First-principles data

Crystal & Symmetry & Method & Formation energy [eV/atom] \\
\hline
CaCuBi & Pnma & PBEsol & -0.49 \\